Computed values

Task: estimate the rVV10 result for Zr incorporated on the Hf sublattice in HfNiRhZn in I-4m2, no. 119 (1 of 8 replaced) (remark: doubtful: it includes the strain energy of another functional's geometry).
Answer: substitution energy E_sub 0.11 eV

Q: What does Hartree-Fock give for orthorhombic perovskite sodium uranate(V)?
A: The calculated occupied-unoccupied gap is 14.33 eV.

Task: estimate the PBEsol result for the neutral Xe interstitial in BrLi10N3 in P-6m2, no. 187 (supercell of 28 atoms).
Answer: calculated width of the largest electronic gap close to EF 1.381 eV and calculated occupied-unoccupied gap 1.381 eV

Task: estimate the PBEsol result for a (001)-oriented surface of Ir4Sn6Zr in I-42m, no. 121 (t_film = 9.6 Å).
Answer: D(E) averaged from about 0.2 eV below to about 0.2 eV above EF 0.497 states/eV per atom

Task: estimate the HSE06 result for the (110) surface of ScPtAgZn in F-43m (4.5 Å film).
Answer: D(E) averaged from about 0.2 eV below to about 0.2 eV above EF 0.497 states/eV per atom

Task: estimate the HSE06 result for ordered Cu2ZnGeS2Te1.5Se0.5 in P1, no. 1.
Answer: theoretical density 5.226 g/cc, average distance from each atom to its closest neighbor 2.361 Å, length of lattice vector a 6.863 Å, unit cell dimension b 6.923 Å, unit-cell parameter c 7.969 Å and average distance d_avg from Te to the 4 nearest atoms 2.598 Å

Task: estimate the PBEsol result for a (100)-oriented surface of HfNiSi2Ti in I-4m2, no. 119 (t_film = 3.8 Å).
Answer: WF 3.58 eV

Q: What does LDA give for Zn incorporated on the Mg sublattice (next to 4 Pt and 4 Rh) in Mg3Pt2Rh in P-3m1, no. 164 (1 of 24 replaced)?
A: The D(E) averaged from about 0.4 eV below to about 0.4 eV above EF is 0.246 states/eV per atom.

Q: What does PBEsol give for Mo incorporated on the Ru sublattice (site 4 of 5) in Co3Ru5 in P3m1, no. 156 (x_Mo = 20%)?
A: The D(E) averaged from about 0.4 eV below to about 0.4 eV above EF is 1.054 states/eV per atom, the spin polarisation in the vicinity of the Fermi level is -7.22 %, the cell spin magnetic moment is 2.342 μB and the maximum site-projected spin moment is 1.435 μB.

Q: What does PBEsol+D3(BJ) give for a (110)-oriented surface of calcium squarate in I41/amd, no. 141 (t_film = 9.7 Å)?
A: The calculated minimum direct band gap is 3.356 eV.

Q: What does r2SCAN+SOC give for the (101) surface of Ba5Mg4In4 in C2/m (14.1 Å film)?
A: The WF is 2.47 eV.

Q: What does HISS give for Fe8Sn in I4/mmm?
A: The D(E) averaged from about 0.2 eV below to about 0.2 eV above EF is 0.334 states/eV per atom, the spin polarisation in the vicinity of the Fermi level is -37.71 % and the maximum site-projected spin moment is 2.970 μB.